LiCuGa₂Se₃S (P1)
functional: rMS-RPBEl
mean electron mass: 0.18 electron masses

WMo₃ (Immm), with the lattice vectors of TiMo₃
functional: r2SCAN
mean distance to the nearest neighbour: 2.718 Å
mean distance from the W site to its 14 nearest neighbours: 2.908 Å

In₄N₃Sb (P3m1)
functional: PBEsol
computed band gap: 0.00 eV

CSe₂ (R3̄c)
functional: rVV10
volume: 28.3 Å³ per atom

Pb₄MgSe₂Te₃ (R3m)
functional: PBEsol
hole mass (harmonic mean over directions): 0.135 m_e

BaAgZnIn (R3m)
functional: PET-OMAD-S (machine-learned potential)
energy of formation: -0.23 eV per atom

Ba₄SbCl₅ (Immm)
functional: r2SCAN
remark: without LO-TO splitting
top optical phonon: 179 cm⁻¹

BaLaNO (R3m)
functional: AM05
lowest optical phonon at the zone centre (negative if imaginary): 58.81 cm⁻¹